DFT results

Mg<sub>2</sub>InRuO<sub>6</sub> (space group R3, #146) (bands: r2scan) was studied in r2SCAN, where its width W of the frontier d bands equals 0.85 eV, its strongest hopping in the frontier d bands equals 0.107 eV and its spread of the frontier d orbitals' levels equals 0.08 eV.
Sr(VO)<sub>2</sub>(PO<sub>4</sub>)<sub>2</sub> (space group Fdd2, #43) (bands: r2scan) was studied in r2SCAN, where its width W of the frontier d bands equals 0.35 eV, its strongest hopping in the frontier d bands equals 0.037 eV and its spread of the frontier d orbitals' levels equals 0.00 eV.
Within r2SCAN, MgVSe2 (space group R-3m) (bands: r2scan) is found to have a width W of the frontier d bands of 1.60 eV, a strongest hopping in the frontier d bands of 0.223 eV and a spread of the frontier d orbitals' levels of 0.15 eV.
Within PBEsol, Li<sub>2</sub>RuNbO<sub>6</sub> (space group Pc, #7) (bands: pbesol) is found to have a width W of the frontier d bands of 2.20 eV, a strongest hopping in the frontier d bands of 0.327 eV and a spread of the frontier d orbitals' levels of 0.22 eV.
Within r2SCAN, CoIBr (space group I2<sub>1</sub>2<sub>1</sub>2<sub>1</sub>, #24) (bands: r2scan) is found to have a width W of the frontier d bands of 1.91 eV, a strongest hopping in the frontier d bands of 0.328 eV and a spread of the frontier d orbitals' levels of 0.85 eV.
CaAgF<sub>4</sub> (space group I4/mcm, #140) (bands: r2scan) was studied in r2SCAN, where its width W of the frontier d bands equals 0.46 eV, its strongest hopping in the frontier d bands equals 0.046 eV and its spread of the frontier d orbitals' levels equals 0.00 eV.
LaTiRuO6 (space group P312) (bands: r2scan) was studied in r2SCAN, where its width W of the frontier d bands equals 0.83 eV, its strongest hopping in the frontier d bands equals 0.090 eV and its spread of the frontier d orbitals' levels equals 0.04 eV.